WCl6(g) + 5 SiH4(g) → WSi2(s) + 3 SiCl2(g) + 10 H2(g) by r²SCAN+rVV10//rev-vdW-DF2 (remark: this method missed its lab check, putting depositions too far uphill) => reaction energy (electronic) 0.05 eV, reaction free energy ΔG(T = 200 °C, pi = 1 bar for each gas) -4.55 eV, reaction free energy ΔG(T = 300 °C, pi = 1 bar for each gas) -5.41 eV, reaction free energy ΔG(T = 400 °C, pi = 1 bar for each gas) -6.29 eV
HCl adsorbed on Si(111), with one CH3 on each top Si atom, coverage 0.87 per nm², intact by RPA+rSE@PBEsol//r²SCAN+rVV10 (remark: not checked against measurements) => adsorption energy E_ads (negative = exothermic) -0.12 eV
a-InGaZnO (In:Ga:Zn = 2:1:2), O atom (bonded to 2 Ga and 1 Zn; 3.78 Å from the defect) at interstitial H (charge -1; as a hydroxyl; nearest metals Zn at 2.4 Å, Ga at 2.5 Å, Ga at 2.6 Å, In at 2.8 Å and Ga at 2.8 Å) by HSE06 on r²SCAN geometries (remark: such values missed their lab check; a learned potential made the glass; the structure isn't a minimum in HSE06; it may ionize in a larger cell; metals trap two of the electrons, and in HSE06 such forms are almost never as stable as charge +1; includes a lasting rearrangement of the glass) => ¹⁷O quadrupolar coupling constant C_Q 5.17 MHz
the reaction CH3NH2* → CH3NH* + H* on W(110) by optB88-vdW//rev-vdW-DF2 (remark: not checked against measurements) => reaction energy at infinite separation of the adsorbed species -0.79 eV
Mo(C6H6)2* dissociation into Mo(C6H6)* and C6H6* on H-precovered Mo(110) (4.6 H/nm²), 1.75 nm² cell by rev-vdW-DF2 (remark: this method missed its lab check on clean surfaces' barriers; a lower path, on which other bonds change too, may exist; the path may rise further; any barrier to entering the layer is left out; only an estimate, as no saddle converged) => transition-state energy referenced to the vapour-phase reactant -0.80 eV
an isolated pair of neutral Sc and Ba atoms, lowest electronic state found, classical scattering by the repulsive part of the potential, by centre-of-mass energy by scalar-relativistic r²SCAN (remark: not checked against measurements) => σMT(E = 100 eV) 4.88 Å², σMT(E = 300 eV) 2.93 Å², σMT(E = 1000 eV) 1.48 Å², σMT(E = 3000 eV) 0.754 Å²
*AlH(CH3)2Br → *Al(CH3)2Br + *H on Al3Ta(110) (Al-terminated) by rev-vdW-DF2 (remark: this method puts whole depositions too far uphill) => reaction energy at infinite separation of the adsorbed species 0.03 eV
unpassivated a-HfO2 slab without adsorbates, reaction [C2H6N]* + MoCl5 → Cl* + [C2H6N]MoCl4* at a full inhibitor layer of (dimethylamino)trimethylsilane (bound by SiMe3(NMe2) → SiC3H9* + C2H6N*; 0.8 per nm²), 1.19 nm² cell, gas at 10 Pa by transition-state theory on optB88-vdW//r²SCAN+rVV10 (remark: not checked against measurements; from a constrained structure, not a true saddle; one patch of a glass that a learned potential made; the true top may be higher; with estimated vibrations) => log10 of the site-normalized net reaction rate in s⁻¹ at 250 °C, with competing channels neglected -4.9, log10 of the site-normalized net reaction rate in s⁻¹ at 400 °C, with competing channels neglected -0.8, log10 of the site-normalized net reaction rate in s⁻¹ at 550 °C, with competing channels neglected 1.0
SiMe3Cl adsorbed on hydroxylated bixbyite In2O3(111), with 3.4 bridging OH per nm², coverage 0.56 per nm², reacted: split into SiC3H9 (on O) and Cl (on In), 1 Si-Cl bond opened by r²SCAN+rVV10 (remark: not checked against measurements; other products may be lower) => adsorption energy of the reacted state relative to the gas-phase molecule (negative if exothermic) -1.96 eV
gaseous C2H, name: ethynyl radical by PBE0-D3(BJ)//ωB97X-D3(BJ) (remark: not checked against measurements) => IP_vert 11.54 eV, E(neutral) − E(anion) with both at the neutral equilibrium geometry 2.84 eV, anion vertical electron detachment energy (VEDE) 2.99 eV
isolated Cu adatom on Ru(0001) whose top layer contains Bi at a fraction of 1/4 by transition-state theory on RPBE with PBEsol's prefactor (remark: not checked against measurements; the clean slab's structure differs between functionals; the added element's arrangement is assumed; the prefactor is assumed, and may be tenfold off) => per-path rate constant for adatom exchange with a surface atom at 25 °C 91 s⁻¹, per-path rate constant for adatom exchange with a surface atom at 100 °C 13000 s⁻¹, per-path rate constant for adatom exchange with a surface atom at 250 °C 3.6e+06 s⁻¹, per-path rate constant for adatom exchange with a surface atom at 400 °C 8.1e+07 s⁻¹
InAs (indium arsenide), erbium substituting for indium, uncharged defects, concentration 1×10^20 cm^-3 by r²SCAN + T-matrix and Boltzmann transport (remark: this method missed its lab check; the host's gap nearly or wholly closes in this functional) => mean phonon scattering rate at 0.5 THz due solely to defect-induced IFC changes 0.19 ns⁻¹, mean phonon scattering rate at 1 THz due solely to defect-induced IFC changes 7.2 ns⁻¹, mean phonon scattering rate at 1.5 THz due solely to defect-induced IFC changes 44 ns⁻¹, mean phonon scattering rate at 2 THz due solely to defect-induced IFC changes 19 ns⁻¹
F on O's site in amorphous In-Ga-Zn oxide (In:Ga:Zn = 4:1:1), mean over sites, Fermi level at the conduction band minimum, against ½F2 and ½O2 by r2SCAN (remark: a learned potential made the glass; not checked against measurements; the sites that gave a value needn't be typical; some sites trap no further electrons; some of its traps are shallow in r2SCAN, and may ionise in a larger cell) => formation energy at charge -1 1.26 eV
SiBr2Cl(ads) → SiBrCl(ads) + Br(ads) on hexagonal MoSi2(10-11) (Si termination) by RPBE//rev-vdW-DF2 (remark: not checked against measurements; the surface itself rearranges) => reaction energy at infinite separation of the adsorbed species -0.89 eV
Σ3 (110) twist grain boundary in fluorite NiSi2 by LAK + Landauer transport (remark: the same calculation in r2SCAN missed its lab check on pure metals' clean boundaries) => Sharvin-corrected specific resistance 2.82 fΩ m², electron reflection coefficient R (mean) 59.5 %, G/A (Landauer) 0.2107 ×10¹⁵ S/m²
clean TiN(100) surface, reaction Ru(EtCp)2 → C14H17Ru* + H* (by C-H scission, on the surface's metal atoms; Ru(EtCp)2 = bis(ethylcyclopentadienyl)ruthenium) at a full inhibitor layer of thiophene (bound by thiophene → C4H3S* + ½ H2; 3.9 per nm²), less one molecule per cell,, 1.78 nm² cell, gas at 10 Pa by transition-state theory on r²SCAN+rVV10 (remark: not checked against measurements; from a constrained structure, not a true saddle; with estimated vibrations) => Arrhenius activation energy for reaction from the adsorbed state (250 °C) 1.15 eV, log10 of the prefactor of the reaction from the adsorbed state in s⁻¹ at 250 °C 13.5, log10 of the forward rate constant from the adsorbed state (s⁻¹) at 250 °C 2.4, log10 of the reactive sticking probability at 250 °C -5.8
BeO in P6_3mc, #186, IDB* configuration of the (10-10) inversion domain boundary, under 3% tensile strain along the plane's normal, counting the work against that constant stress by HSE06 on r²SCAN geometries (remark: not checked against measurements) => fault energy per unit area 163 mJ/m²
beta-Si3N4 in P63/m, C on Si's site, neutral, 1e20 defects/cm³, averaged over directions by PBEsol (partly with r²SCAN force constants) + T-matrix and Boltzmann transport (remark: the same calculation in r2SCAN missed its lab check; this method makes the pure crystal's conductivity far too high) => κL (300 K, defect mass perturbation only) 148 W/mK, κ_lat at 300 K with the defect modeled as a pure force-constant perturbation 131 W/mK
amorphous SiOCN containing 11 atomic percent hydrogen (modeled as Si40O40N18C10H14), reaction Si-N + H2 → Si-H + H-N of one molecule with one Si-N bond, at one 1.71 Å bond picked as typical, with the attacked Si bonded to 1 O and 3 N, and the leaving N to 3 Si at angles of 117° and 135° to the bond by r²SCAN+rVV10 (remark: barely checked against measurements; the glass is a bond-switching model; probably about 0.2 eV too low, to judge by coupled cluster on molecules; the attacked bond doesn't fully break; a higher saddle may lie on the way) => energy of the activated complex relative to the free gas and the bare glass 2.72 eV, E_act with respect to the molecule's most favorable state next to the bond 1.23 eV
gas-phase ion-pair dissociation e⁻ + MoH2Cl → MoHCl⁺ (rearranged) + H⁻ + e⁻ by ωB97M-V//ωB97X-D3(BJ) (remark: not checked against measurements) => 0 K thermochemical limit for the reaction 9.75 eV
CH3NC(ads) → CH2NC(ads) + H(ads) on the Ir(111) surface by harmonic transition-state theory on rev-vdW-DF2 (remark: this method missed its lab check on barriers) => decadic logarithm of the forward rate coefficient in s⁻¹ at 200 °C 4.2, decadic logarithm of the forward rate coefficient in s⁻¹ at 300 °C 5.3, decadic logarithm of the forward rate coefficient in s⁻¹ at 400 °C 6.0, log10 of the reverse rate constant in s⁻¹ at 300 °C, per site at unit coverages 6.7
bare RuAl(110), Al atom (in C4H10AlO; bonded to O and C, and to 2 Ru of the surface) of reacted AlMe2(OiPr) (split into C4H10AlO (on Al and Ru) and CH3 (on Ru)), coverage 1.00 per nm² by r²SCAN ΔSCF on r²SCAN+rVV10 geometries (remark: not checked against measurements; other products may be lower) => core-level Al 2p3/2 binding-energy shift (relative to Al bonded to O and 2 C in gaseous AlMe2(OiPr), after adding the adsorbate-free surface's work function) -2.28 eV, initial-state part of the Al 2p3/2 shift (relative to Al bonded to O and 2 C in gaseous AlMe2(OiPr), after adding the adsorbate-free surface's work function) 0.84 eV, final-state (screening) part of the Al 2p3/2 shift (relative to Al bonded to O and 2 C in gaseous AlMe2(OiPr), after adding the adsorbate-free surface's work function) -3.12 eV
N on O's site in amorphous InGaZnO4 of low density (5.24 g/cm³), at an O site originally bonded to Zn at 2.02 Å, Zn at 2.04 Å, In at 2.22 Å, In at 2.23 Å by HSE06 (remark: a learned potential made the glass; not checked against measurements, and a related check on crystals missed; the RPA puts such levels lower in energy; one site in one model; includes a lasting rearrangement of the glass) => (+/-) CTL below the CBM 1.09 eV
amorphous In-Ga-Zn oxide (In:Ga:Zn = 3:1:1), H atom (neighbours Zn at 1.93 Å (which has 3 O), In at 1.94 Å (4 O); nearest O at 2.74 and 2.81 Å) at an O vacancy holding one H (charge +1; as H on metal; the missing O was bonded to 2 In and 2 Zn; nearest metals Zn at 2.0 Å, In at 2.1 Å, In at 2.4 Å, Zn at 2.6 Å and Zn at 3.1 Å) by r2SCAN (remark: such values missed their lab check, which had only other elements; a learned potential made the glass; the sign means little, as η is near 1) => ²H NMR quadrupolar coupling parameter C_Q 0.029 MHz, quadrupolar asymmetry 0.92
H2O2-mediated oxidation of the SiGe model compound Ge(GeH3)2(SiH3)–H at the Ge–H bond in water, 3 further explicit waters, etchant at 1 mol/L, one-step oxidation by LC-ωPBE-D3(BJ)/SMD//B3LYP-D4 (remark: this method missed its lab check; the change with temperature is unreliable; B3LYP-D4 and ωB97M-V disagree, so the saddle may be misplaced; ωB97M-V's barriers for Ge and SiGe are far above those from measured etch rates) => log10 k (Eyring, per bond, k in s⁻¹, 80 °C, 1 M etchant) -14.9
surface reaction CH3CH_ads → CH3_ads + CH_ads over Co(0001) by optB88-vdW//rev-vdW-DF2 (remark: the same calculation in rev-vdW-DF2 missed its lab check) => intrinsic activation energy of the surface step, from the adsorbed reactant 0.97 eV
gas-phase reaction [AlH3]2 → 2 AlH3 by ωB97M(2)//PBE0-D3(BJ) (remark: not checked against measurements) => enthalpy change of dissociation at 298 K 142.3 kJ mol⁻¹
polar orthorhombic (Pca21) Hf0.5Zr0.5O2, (101) film at -3% biaxial strain, one quasi-random Hf16Zr16O64 cell, single domain, axis 1 the long one and 3 along the polarization as counted from fluorite by r2SCAN (remark: not checked against measurements) => 33 component of the piezoelectric stress tensor e -1.90 C/m², 31 component of the piezoelectric stress tensor e -1.80 C/m², 32 component of the piezoelectric stress tensor e -2.32 C/m², 15 component of the piezoelectric stress tensor e -0.33 C/m², 24 component of the piezoelectric stress tensor e 0.66 C/m²
O3 adsorbed on Rh(111) with an Cl precoverage of 4.0 nm⁻², 1.01 nm² cell by rev-vdW-DF2 (remark: an adsorbed state may be short-lived; it may split as it lands) => q_Bader(ads) -0.78 e, ΔWF on adsorption 0.36 eV, highest harmonic vibrational frequency of the adsorbate 780 1/cm
corundum (Al2O3), Cd_{Al}, charge -1, no free-carrier scattering, 1e20 defects/cm³ by PBEsol (partly with r²SCAN force constants) + T-matrix and Boltzmann transport (remark: the same calculation in r2SCAN missed its lab check on dopants that give free carriers; the defect's scattering is probably a little low) => average rate of phonon scattering by defects at 2 THz 2.3 ns⁻¹, average rate of phonon scattering by defects at 3 THz 110 ns⁻¹, average rate of phonon scattering by defects at 4 THz 290 ns⁻¹, average rate of phonon scattering by defects at 6 THz 83 ns⁻¹, average rate of phonon scattering by defects at 8 THz 100 ns⁻¹, average rate of phonon scattering by defects at 12 THz 160 ns⁻¹
PdAl2 in Fm-3m by PBEsol + Boltzmann transport with electron-phonon scattering (remark: the same calculation in r2SCAN missed its lab check) => phonon contribution to the electrical resistivity at 295 K 6.00 μΩ cm, λ_mfp at 295 K, from ρλ/ρe-ph 13.0 nm
B2 ScAl by TASK (remark: not checked against measurements) => product of bulk resistivity and electron mean free path, ρ₀λ, for constant mean free path 21.2 ×10⁻¹⁶ Ω m²